Simulation summary

rev-vdW-DF2//r²SCAN+rVV10 predicts that the etch step (*O)2SiF2 + Cl(g) → (*O)SiClF2 + *O• (Cl• breaking the Si-O back bond, from the Si side) on α-quartz SiO2(0001) with 9.7 F per nm² (1.44 nm² cell) (remark: r2SCAN+rVV10 missed its lab check on barriers; semilocal DFT tends to lower or remove radicals' barriers) has an activation energy E$_a$, referenced to the adsorbed state of 1.24 eV, a reverse barrier of 0.04 eV and an overall activation energy, taken as the largest climb from any state to a later one of 1.24 eV.

HSE06-D3(BJ)//r²SCAN+rVV10 with a ωB97M-V cluster correction predicts that the etch step (*N)3Si(NH2) + HCl(g) → (*N)2SiCl(NH2) + *NH (HCl breaking the Si-N back bond) on β-phase Si$_3$N$_4$ (10$\bar{1}$0) surface functionalized with NH$_2$ at 4.5 groups/nm² and NH at 4.5 groups/nm² (1.32 nm² slab model) (remark: r2SCAN+rVV10 missed its lab check on barriers; a higher saddle may lie on the way; a proton is already shared or passed in the adsorbed state; the saddle covers only a later part of the step) has a forward barrier from the adsorbed state of 2.29 eV.

ωB97M-V//r²SCAN+rVV10 predicts that the reaction Ge-H* + Ti(NMe2)4 → Ge-Ti(NMe2)3* + HNMe2 (ligand exchange on a hydrogen-ended surface) on Ge(100)-(2×1), with one H on each dimer atom (1.28 nm² cell) (remark: not checked against measurements; a lower path may exist) has an E$_a$ (relative to the adsorbed state) of 0.55 eV, a transition-state energy relative to the separated reactants of -0.22 eV, a reverse activation barrier measured from the adsorbed final state of 0.51 eV and an overall activation energy, largest rise from any state to a later one, with desorption included of 0.55 eV.